DFT results

amorphous SiO2 slab bearing 4.1 OH per square nanometer of surface, band of the Si-O stretch of OH bonded to Si (the higher in wavenumber of 2 such; one mode per cell) at the reacting site before the step O-H* + O-HfI3* → (O)2HfI2* + HI (earlier: HfI4 binds at O-H and loses I as HI), cell covering 1.5 square nanometres by PBEsol (remark: such values missed their lab check in r2SCAN+rVV10; one small patch, and a learned potential made the glass) => harmonic frequency ω 1035 cm⁻¹